Simulation summary

[r²SCAN+rVV10] a free-standing (001) film of 6 cation layers cut from θ (C2/m) Al2O3, indexed on a 11.8 × 2.9 × 5.6 Å cell, 2×1 cell, with 5 H2O taken up on each face per 34 Å² cell (remark: not checked against measurements): mean cation Bader charge Q_B in cation layer 1 from the surface, averaged over the upper and lower faces = 2.51 e, mean cation Bader charge Q_B in cation layer 2 from the surface, averaged over the upper and lower faces = 2.50 e, mean cation Bader charge Q_B in cation layer 3 from the surface, averaged over the upper and lower faces = 2.50 e